A 2D sheet of BiSb3Se3Te3 (+1% uniaxial strain in its plane, at right angles to a shortest lattice vector) was studied in GGA-PBEsol, where its in-plane strain perpendicular to the loading direction equals -0.286 %.
Within LAK, BiGe2SbTe5 (P1) (P1 order with 67% unlike pairs) (remark: doubtful: it includes the strain energy of another functional's geometry) is found to have an E_form of 0.01 eV atom⁻¹.
BiLuPt (P4_2/mmc) was studied in r²SCAN+rVV10, where its D(E) averaged from about 0.2 eV below to about 0.2 eV above E_F equals 0.420 states/eV per atom.
BiSbSe3 (C2/m) was studied in r²SCAN (remark: doubtful: it includes the strain energy of another functional's geometry), where its E_form equals -0.34 eV atom⁻¹.
ScAlO3 (scandium aluminate) (R3c) (-1.5% biaxial strain in the (0001) plane) was studied in GGA-PBEsol, where its lowest zone-centre optic mode frequency (negative when imaginary) equals 242.8 1/cm, its direction-averaged optical dielectric constant equals 4.208, its directionally averaged long-wavelength refractive index equals 2.051 and its refractive index difference n_e − n_o equals -0.053.
O8TiZr3 (I4/mmm) was studied in rigid-ion Morse (force field), where its average volume per atom equals 10.8 A^3/atom.
Within HSE, C5Si4Sn (R3m) (+3% biaxial strain in the (0001) plane, other dimensions held) is found to have a calculated E_g of 1.83 eV.
Cd4GeO12SiSn2 (R-3) was studied in GGA-PBE, where its conduction-band effective mass equals 0.16 m0.
B6N5P (Cm) was studied in GFN1-xTB (tight binding), where its average volume per atom equals 10.6 A^3/atom.
Within PET-OMat-S (machine-learned potential), Au3Cu5Sn8 (Pm) (+2% uniaxial strain along [001]) is found to have an E_strained − E_unstrained of 2.183 meV atom⁻¹ and a uniaxial stress (tension positive) of 1.598 GPa.
Cu3MgO4 (P-43m) (at 16 GPa) was studied in vdW-DF-cx, where its D(E) averaged from about 0.2 eV below to about 0.2 eV above E_F equals 1.026 states/eV per atom and its largest on-site spin moment equals 0.000 μ_B.
Ti3Se4 (C2/m) (+4.5% shear strain between [001] and [010]) was studied in vdW-DF-cx, where its D(E) averaged from about 0.2 eV below to about 0.2 eV above E_F equals 0.930 states/eV per atom, its spin polarization ratio near the Fermi energy equals 33.38 % and its largest on-site spin moment equals 0.740 μ_B.
Ge2S8TiZr (Immm) was studied in GGA-PBEsol, where its D(E) averaged from about 0.4 eV below to about 0.4 eV above E_F equals 0.238 states/eV per atom.
Within GGA-PBE, GePd4Sn (P-6m2) is found to have a D(E) averaged from about 0.2 eV below to about 0.2 eV above E_F of 0.464 states/eV per atom.
Within GGA-PBEsol, Li2CdSiTe4 (I-4) (+2.25% shear strain between [100] and [001]) (remark: doubtful: it includes the strain energy of another functional's geometry) is found to have an E_strained − E_unstrained of 0.714 meV atom⁻¹.
Within r²SCAN, SnSi3C2Ge2 (Pm) (+3.6% shear strain between [001] and [010]) is found to have an average nearest-neighbor distance ⟨d_NN⟩ of 2.083 Å and a shortest Ge–neighbor distance in the first coordination shell of 2.374 Å.
Within PBEsol+D3, ClHg2I (I4mm) is found to have a directional harmonic mean hole mass ⟨1/m_h*⟩⁻¹ of 0.772 m0.
half-Heusler BiCoZr (+0.75% uniaxial strain along [110]) was studied in GGA-PBEsol (remark: without LO-TO splitting), where its highest optical phonon frequency at Γ equals 223 1/cm.
Within GGA-PBEsol, Al2GaIn3Sb6 (Cm) (+1.2% uniaxial strain along [100]) is found to have an average volume per atom of 32.0 A^3/atom.
Cu5W (P6_322) (at 3 GPa) was studied in WC, where its calculated E_g equals 0.00 eV.
HfSi3Ti2 (Cmmm) was studied in GGA-PBEsol, where its E_form equals -0.57 eV atom⁻¹.
Within PBE+U, AgCrF6Li (P-31c) is found to have a net magnetic moment μ of 0.22 μB/atom.
Experiment gives unstrained Mo0.5W0.5S2 (alloy, P63/mmc) a smallest direct gap of 1.86 eV (300 K, A exciton transition energy, exciton binding not added). MoS4W (P-6m2) (+0.8% biaxial strain in the (0001) plane) was studied in GFN1-xTB (tight binding) (remark: doubtful: it relaxed to a cell whose proportions differ from the given one's by over 8%), where its calculated minimum direct band gap equals 1.032 eV.
Bi2Li3Na3 (P3m1) was studied in HSE06@PBE, where its calculated E_g equals 0.63 eV.